Computed values

formula & method & smallest bond length between Al of the adsorbate and Cu of the surface [angstrom] & nearest-neighbor distance from adsorbate Al to surface Al [angstrom] & smallest bond length between H of the adsorbate and Al of the surface [angstrom] & d(Al–Cl) in the adsorbate [angstrom] & d(Al–H) in the adsorbate [angstrom] \\
\hline
AlHCl on the (001) face of Al/Cu-terminated η2-CuAl in the b < c < a setting & rev-vdW-DF2 & 2.58 & 2.66 & 1.73 & 2.14 & 1.74 \\